[r2SCAN+rVV10] Sr/Zr co-substituted wurtzite GaN with cation-site fractions of 12.5% Sr and 12.5% Zr, no applied stress, one SQS realization with cell contents Ga₃₆Sr₆Zr₆N₄₈, uniformly poled (one domain): frozen-ion piezoelectric constant e33 = -0.85 C/m2, relaxed-ion minus clamped-ion piezoelectric constant e33 = 1.82 C/m2, clamped-ion C33 = 366 GPa
[rev-vdW-DF2//r2SCAN+rVV10] clean (0001) surface of Ru, reaction Et* + H* → C2H6 (ligand's removal by adsorbed hydrogen; following C2H6 → Et* + H*), 1.01 nm² surface cell (remark: not checked against measurements): ΔE_rxn (separated products) = 0.52 eV, E_rxn, adsorbed final state, no desorption = 0.27 eV, E_des (product) = 0.25 eV